{"compound": "ScGe2TaO6", "space_group": "Pmm2, no. 25", "method": "r2SCAN+rVV10", "hole mass (harmonic mean over directions) [m_e]": 0.643}
{"compound": "SiO2", "space_group": "P6_222, no. 180", "method": "r2SCAN+D4", "remark": "doubtful", "hole mass (harmonic mean over directions) [m_e]": 2.756}
{"compound": "Ga4Se3S", "space_group": "Pm, no. 6", "method": "DFT (LDA)", "hole mass (harmonic mean over directions) [m_e]": 0.238}
{"compound": "Ga4SeS3", "space_group": "P3m1, no. 156", "system": "(0001) biaxial strain, ε = +0.5%", "method": "r2SCAN+D3(BJ)", "hole mass (harmonic mean over directions) [m_e]": 0.425, "energy relative to the unstrained cell [meV/atom]": 0.367, "mean in-plane stress, positive in tension [GPa]": 0.697}
{"compound": "CaMgGe", "space_group": "F-43m", "method": "DFT (PBE)", "hole mass (harmonic mean over directions) [m_e]": 1.052}
{"compound": "Pb4Ge2Se4TeS", "space_group": "Amm2", "method": "RPBE", "hole mass (harmonic mean over directions) [m_e]": 0.187}
{"compound": "barium calcium titanium oxide BaCaTi2O6", "space_group": "Imm2, no. 44", "system": "+2% equibiaxial strain in (001), other strain components zero", "method": "DFT (PBEsol)", "hole mass (harmonic mean over directions) [m_e]": 1.343, "energy relative to the unstrained cell [meV/atom]": 10.72, "mean in-plane stress, positive in tension [GPa]": 7.037}
{"compound": "SnSiO4", "space_group": "I-4, no. 82", "method": "PBE+D3(BJ)", "remark": "doubtful", "hole mass (harmonic mean over directions) [m_e]": 4.470}
{"compound": "TiSiO4", "space_group": "P-3m1, no. 164", "system": "at p = 2 GPa", "method": "DFT (PBE)", "hole mass (harmonic mean over directions) [m_e]": 1.149}
{"compound": "greenockite (CdS)", "method": "DFT (PBEsol)", "hole mass (harmonic mean over directions) [m_e]": 0.325, "experiment": "hole mass 0.8 m_e (density-of-states)"}
{"compound": "n = 3 Ruddlesden–Popper Ti3Sr4O10", "system": "+1.6% [100] uniaxial strain", "method": "DFT (PBEsol)", "remark": "doubtful", "hole mass (harmonic mean over directions) [m_e]": 1.488}
{"compound": "CdRbGeAs2", "space_group": "P-1, no. 2", "system": "-3.6% [100] uniaxial strain", "method": "DFT (LDA)", "hole mass (harmonic mean over directions) [m_e]": 0.779}